Computed values

(110) TaMnFeSn surface (space group F-43m, No. 216), t_film = 6.4 Å by GGA-PBEsol (remark: doubtful) → surface energy 2.17 J/m²
Ca4Ag2InGa (space group R-3m, No. 166), substitutional Hg on the Ga site (Hg_Ga), 1-in-4 replacement by r²SCAN → substitution energy -0.28 eV
Ti2Pt2NiCuAl2 (space group P-4m2, No. 115) by optB88-vdW → density of states within about 0.4 eV of the Fermi level 0.618 states/eV per atom
ScFeCo2Sb2 (space group Pmn2_1, No. 31), substitutional Pt on the Fe site (Pt_Fe), 1-in-4 replacement by r²SCAN → density of states within about 0.4 eV of the Fermi level 0.500 states/eV per atom, spin polarisation near the Fermi level 22.98 %, net spin moment of the cell 10.52 μB, largest spin moment on one atom 3.168 μB
Ag3BiTe4 (space group C2/m, No. 12), substitutional Sb on the Te site (Sb_Te) (next to 4 Ag and 2 Bi), 1-in-12 replacement by r²SCAN → lattice constant a 11.78 Å, lattice constant b 8.501 Å, lattice constant c 4.439 Å, mean distance from the doped site to its 6 nearest neighbours 3.000 Å, change in volume per atom -0.562 %
BaCaAu10 (space group Pmmm, No. 47), neutral Au monovacancy (V_Au) (site 1 of 5), 24 atoms per supercell, pure elements as reference by r2SCAN+D3(BJ)+SOC (remark: doubtful: it includes the strain energy of another functional's geometry) → defect formation energy 0.87 eV
(11-20) VPd2Au surface (space group R3m, No. 160), t_film = 8.3 Å by GGA-PBEsol → work function 4.65 eV
(10-10) Au2SnSb surface (space group R-3m, No. 166), t_film = 11.7 Å by GGA-PBEsol (remark: doubtful) → density of states within about 0.2 eV of the Fermi level 0.404 states/eV per atom